First-principles data

zinc blende aluminium phosphide, +2.4% uniaxial strain along [110] by r2SCAN meta-GGA => hole mass (harmonic mean over directions) 0.362 m_e, energy relative to the unstrained cell 4.836 meV/atom, uniaxial stress, positive in tension 3.116 GPa
tetragonal SBT, at 6 GPa by DFT (PBEsol) => hole mass (harmonic mean over directions) 1.413 m_e
Si13 Sn1 [R3, No. 146] by SCAN => hole mass (harmonic mean over directions) 0.229 m_e
Al2 La1 Lu1 O6 [Imm2, No. 44] by DFT (PBE) (remark: doubtful) => hole mass (harmonic mean over directions) 1.020 m_e